Calculated properties

With optB88-vdW, we obtain for AlIn₅N₆ in Pmm2, No. 25 (remark: doubtful: it includes the strain energy of another functional's geometry) a formation energy of -0.38 eV/atom. Calculations on ditin trioxide in P2₁/c, No. 14 with HSE06 hybrid DFT yield a theoretical band gap of 2.05 eV. Calculations on NaNCO in R3̄, No. 148 (at p = 4 GPa) with DFT (PBEsol) (remark: without LO-TO splitting) yield a highest zone-center phonon of 2186 cm-1. With HSE03, we obtain for GaCd₂LiS₄ in I4̄2m, No. 121 a bulk modulus of 51 GPa. With PBEsol+SOC, we obtain for CuNi₅ in P4/mmm, No. 123 a magnetic moment of 0.45 μB/atom. Calculations on ordered Pt₄PdZn₀.₅Hg₀.₅ in I4/mmm, No. 139 with vdW-DF2 yield a density of states within about 0.4 eV of the Fermi level of 1.333 states/eV per atom. Calculations on Pt₃Co₃Mo₂CrTa₃ in P1̄, No. 2 with DFT (PBEsol) yield a density of states within about 0.4 eV of the Fermi level of 0.810 states/eV per atom, a spin polarisation near the Fermi level of 4.40 %, a shear modulus (Hill average) of 134.2 GPa, a Young's modulus (Hill average) of 344.3 GPa, a highest zone-centre vibration of the computed cell of 269.8 cm⁻¹ and a largest spin moment on one atom of 0.887 μB. With HSE06 hybrid DFT, we obtain for NiPtIr₂ in I4̄m2, No. 119 (biaxially strained by +1.5% in the (001) plane, cell otherwise fixed) a lowest optical phonon at the zone centre (negative if imaginary) of 133.0 cm⁻¹.